First-principles data

Crystal; Symmetry; System; Theory; Remark; Result
W(110) (clean surface); -; "trimethylaluminium adsorbed on a full inhibitor layer of aniline (bound by aniline → C6H6N* + ½ H2; 2.0 per nm²), less one molecule per cell,, 1.48 nm² cell"; rev-vdW-DF2//r2SCAN+rVV10; not checked against measurements; molecular adsorption energy (negative if bound) -1.88 eV
gaseous HfCl2; -; name: hafnium dichloride; ωB97M-V//ωB97X-D3(BJ); -; spin multiplicity of the lowest electronic state 1
amorphous multicomponent oxide with In, Ga and Zn cations in a mole ratio of 1:2:1; -; "O vacancy (charge +1; the missing O was bonded to 3 In and 1 Ga; nearest metals In at 2.4 Å, In at 2.4 Å, In at 2.6 Å, Ga at 2.9 Å and Zn at 3.1 Å)"; HSE06; "not checked against measurements; a learned potential made the glass; it may ionize in a larger cell"; energy with respect to the mean of the two adjacent charge states (positive means this state is never stable) 0.76 eV
rs-AlN with 16.7 cation% Mg and 8.33 cation% V; -; stress-free, one quasi-random Al36Mg8V4N48 cell; LDA; not checked against measurements; unit-cell parameter a 4.064 angstrom
unmodified HfO2(-111) in the monoclinic phase; -; ordered monolayer of the alcohol C18H38O (R-OH → RO* + H*, R = octadecyl, H* on a surface anion); rev-vdW-DF2; "not checked against measurements; a small difference, which magnifies errors; at one density or more, protons moved, so the layer isn't quite the equation's product"; differential reaction energy per molecule from 2.29 to 4.58 molecules/nm² (negative = favorable) -2.6 eV
a-InGaZnO4 (cooling rate 270 K/ps); -; "Zn atom (neighbours O at 1.89, 1.92, 2.15 and 2.38 Å; nearest metal Zn at 3.03 Å; 1.73 Å from the defect) at an O vacancy (charge +2; the missing O was bonded to 1 In, 1 Ga and 1 Zn; nearest metals Zn at 1.7 Å, In at 2.1 Å, Ga at 2.9 Å, Zn at 3.2 Å and Zn at 3.5 Å)"; LAK ΔSCF on r2SCAN geometries; "not checked against measurements; a learned potential made the glass; includes a lasting rearrangement of the glass; without the cell's charged background, about 0.2 eV higher per unit of positive charge"; ΔEB(Zn 2p) with respect to the pristine-film Zn average 0.80 eV
ZrN; #225; V_Zr–C complex, C next to 1 N, host N displaced off the lattice sites, including the vacancy's formation, C taken from CH4 with release of H2, removed Zr referred to the pure element; PBEsol on rescaled r2SCAN geometries; not checked against measurements; "dissolution energy neglecting zero-point vibrations 7.85 eV; heat of solution with the ZPE correction calculated in r2SCAN 7.35 eV"
two-atom system of uncharged Ti and Se in free space; -; lowest electronic state found, relative to the separate atoms; scalar-relativistic r2SCAN; not checked against measurements; "potential energy of interaction with the atoms 0.25 Å apart 8066.4 eV; potential energy of interaction with the atoms 0.3 Å apart 5253.7 eV; potential energy of interaction with the atoms 0.35 Å apart 3627.1 eV; potential energy of interaction with the atoms 0.4 Å apart 2561.8 eV; potential energy of interaction with the atoms 0.45 Å apart 1786.4 eV; potential energy of interaction with the atoms 0.5 Å apart 1279.0 eV"
Ta2O5 (amorphous); -; one Ar atom, at one cell's bottleneck, centred 1.24 Å from the nearest atom of the undisturbed glass, closest contact Ar to O 2.64 Å, at the transition state; r2SCAN+rVV10; "a learned potential made the glass; bonds of the glass change; one of the path's saddles is unconfirmed, so the barrier may be too low"; "highest harmonic frequency from the guest-only partial Hessian 260 1/cm; 2nd highest guest harmonic frequency in the frozen-host approximation 200 1/cm"
vacancy-compensated Ca-doped Pca2₁ HfO2, Ca on 3.12% of cation sites and vacancies on 1.56% of O sites; -; (111) film at +2% biaxial strain, one quasi-random Hf31CaO63 cell, uniform polarization reversal with the polar and spacer layers swapping roles; r2SCAN+rVV10; another path to the same state is lower; "average volume per cation in the transition-state structure 35.47 Å3; theoretical Eg (at the transition state) 4.29 eV"
Hf0.5Zr0.5O2 (polar orthorhombic, Pca2_1) co-doped with Al on 12.5% and Ti on 6.25% of cation sites, with charge-compensating vacancies on 3.12% of the O sublattice; -; stress-free, one quasi-random Hf13Zr13Al4Ti2O62 cell; r2SCAN+rVV10; "not checked against measurements; a more distorted form of the stress-free polar phase is lower; uncertain, as one strain is very soft"; "Hill bulk modulus, BH 156 GPa; arithmetic mean of the Voigt and Reuss shear moduli 74 GPa"
Si(100)-(2×1) fully terminated by H–Si–Si–NH2 dimers, all oriented the same way along the row; -; "reaction N-H* + Si2Cl6 → N-Si(SiCl3)Cl2* + HCl (first ligand exchange; SiCl3 = trichlorosilyl), 1.18 nm² cell"; transition-state theory on r2SCAN+rVV10; "this method missed its lab check on barriers; the products lie above the transition state"; "log10 of the rate constant (s⁻¹) for reaction from the adsorbed state at 300 °C 11.3; log10 of the rate constant (s⁻¹) for reaction from the adsorbed state at 400 °C 11.5"
the gas-phase dissociative ionization e⁻ + ZnCl(Me-amd) → Zn(Me-amd) + Cl⁺ + 2 e⁻; -; Me-amd: N,N'-dimethylacetamidinato; r2SCAN-D4//ωB97X-D3(BJ); not checked against measurements; thermodynamic threshold energy at 0 K 17.65 eV
Ru; P63/mmc; Pt on Ru's site at the I1 stacking fault on (0001); r²SCAN; "this method missed its lab check; the reference site may not be converged"; Δγ per 1% of sites (dilute random solution estimate) -8.5 mJ/m²
α-cristobalite SiO2(101) surface with 4.9 single silanols/nm²; -; "etch step (*O)Si(OH)3 + HF(g) → *OH + SiF(OH)3(g) (HF breaking the last Si-O back bond; once the site has reacted with 2 H2O), 1.63 nm² cell"; r2SCAN+rVV10; -; "Si-F distance at the transition state (a bond that the reaction forms) 1.90 Å; O-H distance at the transition state (a bond that the reaction forms) 1.20 Å; fluorine–hydrogen separation in the transition state for the bond that breaks 1.17 angstrom; silicon–oxygen separation in the transition state for the bond that breaks 1.80 angstrom; TS imaginary frequency (lower bound) 709 1/cm"
anatase TiO2 co-doped with 2 Al and 2 Ta on Ti sites per 8 formula units; -; lowest arrangement found, stress-free; HSE06 on r2SCAN+rVV10 geometries; "the same calculation in r2SCAN+rVV10 missed its lab check; these methods wrongly put other TiO2 phases below rutile"; total energy referenced to the rutile polymorph -75.9 meV per formula unit
4-layer stack of GaSe in AbbA BccB CaaC AbbA stacking; -; sites lettered from the bottom, anions in capitals; rev-vdW-DF2; not checked against measurements; "valence band maximum with respect to the top-surface vacuum level -5.459 eV; EC − E_vac,top -4.439 eV"
two-atom system of uncharged Ne and Rh in free space; -; lowest electronic state found, relative to the separate atoms; scalar-relativistic CCSD(T); not checked against measurements; "potential energy of interaction with the atoms 0.25 Å apart 5203.3 eV; potential energy of interaction with the atoms 0.3 Å apart 3387.4 eV; potential energy of interaction with the atoms 0.35 Å apart 2323.5 eV; potential energy of interaction with the atoms 0.4 Å apart 1663.8 eV; potential energy of interaction with the atoms 0.45 Å apart 1218.7 eV; potential energy of interaction with the atoms 0.5 Å apart 891.0 eV"
adsorbed SiH2Cl2 on the clean p(2×2)-reconstructed Si0.5Ge0.5(100) surface with buckled dimers; -; coverage 0.82 per nm², intact; HSE06-D3//r2SCAN+rVV10; "the same calculation in r2SCAN+rVV10 missed its lab check; one random arrangement of the alloy; at best metastable, as a reacted form is lower in r2SCAN+rVV10"; ΔE_ads (negative means binding) -0.62 eV
monoclinic Ga2O3; -; Mn(Ga), charge +1, spin 3/2, on the Ga site with 6 O at a mean 2.00 Å, about Cs symmetry, nucleus: Ga with 6 O at 1.92 to 2.13 Å, 3.1 Å from the atom with the most spin, mean of 2 alike; r2SCAN on HSE06 geometries; -; "⁶⁹Ga nuclear quadrupole coupling eQV_zz/h 10.4 MHz; integrated spin magnetization in the atom's Voronoi volume 0.004 electrons"
gas-phase reaction Si(CH3)3(NHSi(CH3)3) + Si(OH)(CH3)(OSiH3)2 → Si(CH3)(OSiH3)2(OSi(CH3)3) + Si(CH3)3(NH2); -; "second reactant: a molecular model of a silanol beside a methyl; surface modeled: a low-k organosilicate"; ωB97X-D3(BJ); -; "entropy of activation at 298 K and 1 bar (singlet pathway, from separated reactants) -237.7 J/(mol K); zero-point energy of the singlet transition state relative to the separated reactants 12.5 kJ mol⁻¹"
one Sr atom on free-standing monolayer h-BN with a four-atom hole (one B and its three neighbours); -; -; rev-vdW-DF2 on r2SCAN+rVV10 geometries; the same calculation in r2SCAN+rVV10 missed its lab check; "binding strength at the deepest site, measured from the isolated atom (positive if bound) 0.83 eV; transition-state energy for penetration relative to the free atom 0.72 eV; ΔE_min (ref. adatom on pristine sheet) -0.61 eV; saddle-point energy for permeation through the sheet, relative to an adatom on the pristine sheet 0.94 eV"
SiH2CH3(a) → SiHCH3(a) + H(a) on the Si-terminated (112) face of the tetragonal polymorph of MoSi2; -; -; harmonic transition-state theory on rev-vdW-DF2; "this method missed its lab check on barriers; the saddle has no imaginary mode on a rigid slab"; "log10 k_fwd (s⁻¹) at 200 °C 8.9; log10 k_fwd (s⁻¹) at 300 °C 9.3; log10 k_fwd (s⁻¹) at 400 °C 9.6; log10 of the reverse rate constant in s⁻¹ at 300 °C, per site at unit coverages 7.0"
amorphous In-Ga-Zn oxide (In:Ga:Zn = 3:1:1); -; "O atom (neighbours Ga at 1.84 Å (which has 5 O), Zn at 1.97 Å (5 O), In at 2.17 Å (6 O), In at 2.20 Å (4 O); 3.68 Å from the defect) at an O vacancy holding one H (charge -1; as H on metal; the missing O was bonded to 3 In; nearest metals In at 1.8 Å, In at 1.9 Å, In at 2.1 Å, Ga at 3.5 Å and In at 3.7 Å)"; r²SCAN; "such values missed their lab check; a learned potential made the glass; it may ionize in a larger cell; metals trap two of the electrons, and in HSE06 such forms are almost never as stable as charge +1"; "C_Q (e²qQ/h) of ¹⁷O -1.90 MHz; asymmetry parameter of the nuclear quadrupole interaction 0.70"